When Ca on Ga's site in zinc-blende GaSb in F-43m is calculated with r2SCAN+rVV10 (remark: this charge state isn't settled), the nearest-neighbour Ca–Sb distance, charge state +1 is 2.97 Å and the off-center displacement of Ca (charge state +1) is 1.32 Å.